Simulation summary

double perovskite In$_2$MnNiO$_6$, for T = 300 K; r2SCAN+U; a-axis lattice thermal conductivity 3.2 W/m-K; b-direction phonon thermal conductivity k$_{ph}$ 4.1 W/m-K; κ$_{ph}$ ∥ c 3.0 W/m-K
ordered Hg$_{0.5}$Zn$_{0.5}$Te [Pmn2$_1$]; r2SCAN+rVV10 and r2SCAN (remark: signs depend on the cell's orientation); d$_{15}$ -0.6 pC/N; d$_{24}$ 3.5 pC/N; d$_{31}$ -2.3 pC/N; d$_{32}$ -0.3 pC/N; d$_{33}$ 2.5 pC/N
Ga$_2$Ti [I4$_1$/amd]; r2SCAN; transition temperature T$_c$ calculated with μ* set to 0.10 0.00 K; transition temperature T$_c$ calculated with μ* set to 0.16 0.00 K
Ru$_7$Mo [P$\bar{6}$m2], Ru 3d level, reference: ruthenium, in space group 194; r2SCAN; E$_B$ referred to the Fermi level 279.81 eV; XPS binding energy shift -0.19 eV; core-level shift in the initial-state approximation -0.23 eV; final-state contribution to the CLS 0.04 eV
TaCuO$_3$F [P$\bar{1}$], for T = 300 K; r2SCAN; cubic force at classical thermal amplitudes (% of harmonic) 15; four-phonon scattering as a percentage of all scattering of heat-carrying phonons 7; percent of lattice heat conduction due to interband phonon tunneling 4
ZrMnLa$_2$S$_6$ [P2$_1$/c], for T = 300 K; r2SCAN; lattice thermal conductivity along the a axis within a single 100 nm grain 1.1 W/m-K; grain-interior phonon thermal conductivity parallel to b at 100 nm grain size 1.3 W/m-K; c-axis lattice thermal conductivity of a single 100 nm grain 1.2 W/m-K
V$_6$O$_{13}$ [Fmmm]; r2SCAN+U (remark: has imaginary modes; may be too low, without LO-TO splitting); frequency of the highest phonon mode 905 cm^-1
ordered Mg$_{0.5}$Cd$_{0.5}$Se [P$\bar{4}$m2], for T = 300 K; r2SCAN+rVV10; cubic force at classical thermal amplitudes (% of harmonic) 22; four-phonon scattering as a percentage of all scattering of heat-carrying phonons 21; percent of lattice heat conduction due to interband phonon tunneling 1
VSrSiO$_5$ [C2/c]; r2SCAN+U (remark: has imaginary modes); min. phonon freq. (imag. as negative) -223 cm^-1; frequency of the highest phonon mode 989 cm^-1; highest zone-center longitudinal optical phonon frequency 975 cm^-1
CuBi$_5$S$_8$ [C2]; r2SCAN; elastic stiffness constant C$_{46}$ -4.7 GPa
Al$_2$ZnSe$_2$S$_2$ [C2]; r2SCAN; frequency of the most intense IR-active phonon 417 cm^-1; intensity of the strongest IR band 610 km/mol; total integrated IR intensity 2562 km/mol; max. polar LO freq. 470 cm^-1
Zr$_5$Sc$_2$O$_{13}$ [R3]; r2SCAN; max. polar LO freq. 755 cm^-1
Fe$_4$YLa$_3$O$_{12}$ [Pm]; r2SCAN+U (remark: without LO-TO splitting); highest phonon wavenumber at q = 0 (without LO–TO splitting) 660 cm^-1
MoLa$_6$O$_{12}$ [R$\bar{3}$], free carriers (electrons); HSE06+SOC (remark: The electrons are so heavy that they may hop rather than move in bands, which the calculation assumes); 600 K Seebeck coefficient when doped to 1e+18 carriers per cubic centimeter -780 uV/K; 600 K Seebeck coefficient when doped to 1e+19 carriers per cubic centimeter -582 uV/K; 600 K Seebeck coefficient when doped to 1e+20 carriers per cubic centimeter -383 uV/K; 600 K Seebeck coefficient when doped to 1e+21 carriers per cubic centimeter -179 uV/K
Li3AlH6 [R-3], holes; r2SCAN+SOC; 600 K Seebeck coefficient when doped to 1e+18 carriers per cubic centimeter 748 uV/K; 600 K Seebeck coefficient when doped to 1e+19 carriers per cubic centimeter 550 uV/K; 600 K Seebeck coefficient when doped to 1e+20 carriers per cubic centimeter 352 uV/K; 600 K Seebeck coefficient when doped to 1e+21 carriers per cubic centimeter 162 uV/K
Al$_{13}$Mn$_4$Si$_4$ [F$\bar{4}$3m]; r2SCAN; one-dimensional r.m.s. amplitude of vibration of manganese atoms at 0 K 0.038 Å; one-dimensional r.m.s. amplitude of vibration of aluminum atoms at 0 K 0.054 Å; one-dimensional r.m.s. amplitude of vibration of silicon atoms at 0 K 0.048 Å